DFT results

A Mn interstitial defect in zinc-blende SiGe (atomically ordered alloy, net charge +2, electron spin 5/2, point symmetry close to -43m) was studied in DD-PBE0 on HSE06 geometries, where its combined contribution of all germanium atoms to the net spin magnetisation equals 0.59 electrons, its combined contribution of all manganese atoms to the net spin magnetisation equals 3.89 electrons and its combined contribution of all silicon atoms to the net spin magnetisation equals 0.52 electrons.
The Sb–vacancy complex (Sb_Ge–V_Ge) in rutile germania (charge state -2, total spin 1/2, approximate point group C1) was studied in PBEsol on HSE06 geometries, where its combined contribution of all germanium atoms to the net spin magnetisation equals -0.02 electrons, its combined contribution of all oxygen atoms to the net spin magnetisation equals 1.02 electrons and its combined contribution of all antimony atoms to the net spin magnetisation equals 0.00 electrons.